Computed values

GGA-PBEsol run on Br12MoRb2W [R-3m] (remark: doubtful: the cells may be in different spin or electronic states, so their differences needn't come from the stated change) finished: mixing enthalpy with respect to R-3m RbWBr6 and R-3m RbMoBr6 = -10.23 meV per atom